crystal & space group & case & method & remark & result \\
\hline
B1 LaSb(001) surface & - & film 16.4 angstroms in thickness & r2SCAN+D4 & doubtful & density of states N(E) averaged over approximately E$_{F}$ ± 0.2 eV 0.055 states/eV per atom \\
Tl$_{4}$GeSnF$_{12}$ & P-3m1, trigonal & neutral $\mathrm{v_{F}}$ (next to 1 Sn), 36-atom simulation cell & DFT (r2SCAN) & - & net spin magnetization integrated over the cell 1 Bohr magnetons; largest local magnetic moment (spin contribution) 0.094 Bohr magnetons \\